DFT results

DFT-PBEsol predicts that a Pt monomer on Ti(0001) (remark: the program warned about an electronic state) has a shortest distance to an Ti atom at the most stable adsorption site of 2.44 Å, an adatom height at the lowest-energy site, relative to the outermost atom of the clean surface of 1.72 Å and an absolute value of the Hirshfeld-projected spin moment on the adatom, most stable site of 0.00 Bohr magnetons.